Calculated properties

At the r2SCAN level, a Zn atom (bonded to 4 O; 2.55 Å from the defect) at interstitial H (charge -1; as a hydroxyl; nearest metals Zn at 2.5 Å, Ga at 2.6 Å, Zn at 2.6 Å, Ga at 2.8 Å and In at 2.8 Å) in amorphous InGaZnO4 quenched at 270 K/ps (remark: such values missed their lab check; a learned potential made the glass; it may ionize in a larger cell; metals trap two of the electrons, and in HSE06 such forms are almost never as stable as charge +1) shows a quadrupole coupling C_Q of ⁶⁷Zn of -14.5 MHz and a field-gradient asymmetry η of 0.26.
At the LAK on r²SCAN geometries level, a Zn atom (bonded to 4 O; 2.64 Å from the defect) (the higher in coupling of 2 such) at interstitial H (charge +1; as a hydroxyl; nearest metals Zn at 2.5 Å, Zn at 2.5 Å, Zn at 2.6 Å, Zn at 2.6 Å and Zn at 2.6 Å) in amorphous indium-zinc oxide (1:3 In:Zn) (remark: such values missed their lab check; a learned potential made the glass; includes a lasting rearrangement of the glass) shows a quadrupole coupling C_Q of ⁶⁷Zn of 19.2 MHz.
According to HSE06 on r²SCAN geometries, a Zn atom (bonded to 4 O at 1.92 to 2.09 Å) in a-InGaZnO (In:Ga:Zn = 1:1:2) (quenched sample no. 4, free of defects) (remark: such values missed their lab check; a learned potential made the glass) has a quadrupole coupling C_Q of ⁶⁷Zn of 32.4 MHz.
According to HSE06 on r²SCAN geometries, a Zn atom (neighbours O at 1.84, 1.91 and 1.95 Å; nearest metal Zn at 2.90 Å; 2.45 Å from the defect) at an O vacancy (charge +2; the missing O was bonded to 1 In, 1 Ga and 1 Zn; nearest metals Ga at 2.3 Å, Zn at 2.4 Å, In at 2.5 Å, Ga at 2.7 Å and Zn at 3.2 Å) in a-InGaZnO (In:Ga:Zn = 1:3:6) (remark: such values missed their lab check; a learned potential made the glass) has a quadrupole coupling C_Q of ⁶⁷Zn of 48.9 MHz and a field-gradient asymmetry η of 0.67.